DFT results

Formula  Symmetry  Theory  Result
PuOF2  C2/c, monoclinic  r2SCAN  distance between the nearest plutonium and oxygen atoms 2.22 Å; distance between the nearest plutonium and fluorine atoms 2.24 Å
LiCu3HfS4 (lithium copper hafnium sulfide)  P-43m, cubic  r2SCAN  distance between the nearest hafnium and sulfur atoms 2.37 Å; distance between the nearest copper and sulfur atoms 2.40 Å; distance between the nearest lithium and sulfur atoms 2.46 Å
Ca-Mg-Pt-Sn compound Ca2Mg3Pt2Sn  Cm, monoclinic  r2SCAN  distance between the nearest magnesium and platinum atoms 2.73 Å; distance between the nearest platinum and tin atoms 2.78 Å; distance between the nearest calcium and platinum atoms 2.95 Å
RhSbBr6  C2, monoclinic  r²SCAN+rVV10  distance between the nearest rhodium and bromine atoms 2.50 Å; distance between the nearest antimony and bromine atoms 2.79 Å
CsRb2Tl3Br6 (cesium rubidium thallium bromide)  C2/m, monoclinic  r²SCAN+rVV10  distance between the nearest thallium and bromine atoms 3.25 Å; distance between the nearest rubidium and bromine atoms 3.40 Å; distance between the nearest cesium and bromine atoms 3.51 Å
Mg4Pt2AlGe  P-6m2  r2SCAN  distance between the nearest platinum and aluminum atoms 2.52 Å; distance between the nearest platinum and germanium atoms 2.52 Å; minimum Mg–Mg interatomic distance 2.81 Å; distance between the nearest magnesium and platinum atoms 2.82 Å
TaAs (tantalum arsenide)  P-6m2, hexagonal  r2SCAN  distance between the nearest tantalum and arsenic atoms 2.62 Å
TlCsGeO4  P21/m, monoclinic  r2SCAN  distance between the nearest germanium and oxygen atoms 1.74 Å; distance between the nearest thallium and oxygen atoms 2.21 Å; distance between the nearest cesium and oxygen atoms 2.87 Å
Cs3Ce2SnS6  C2/m  r²SCAN+rVV10  distance between the nearest cerium and sulfur atoms 2.80 Å; distance between the nearest tin and sulfur atoms 2.92 Å; distance between the nearest cesium and sulfur atoms 3.43 Å
Rb4Ce3PuSe8  R-3m  r²SCAN+rVV10  distance between the nearest plutonium and selenium atoms 2.96 Å; distance between the nearest cerium and selenium atoms 2.99 Å; distance between the nearest rubidium and selenium atoms 3.44 Å
C2H4O6P2Sn2  P21/c, monoclinic  r²SCAN+rVV10  distance between the nearest hydrogen and carbon atoms 1.10 Å; distance between the nearest phosphorus and oxygen atoms 1.53 Å; distance between the nearest tin and oxygen atoms 2.11 Å
Ba2Pd5Ge4 (barium palladium germanide)  Fmmm, orthorhombic  r2SCAN  distance between the nearest palladium and germanium atoms 2.50 Å; distance between the nearest barium and palladium atoms 3.51 Å